Simulation summary

Within r2SCAN+rVV10, an m-Hf0.5Zr0.5O2 (111) slab in vacuum (P21/c, 6 cation layers) (Hf and Zr in alternate planes, bare, doped with 1 Si for Hf per 49 Å² cell, dopants in the outermost cation layer) (remark: not checked against measurements; includes a lasting rearrangement of the host) is found to have a mean effective coordination number of Si of 3.9, a mean bond length of Si of 1.644 Å, a mean Bader charge of Si of 3.19 e and a mean change in the bond vectors far from the dopants of 0.01 Å.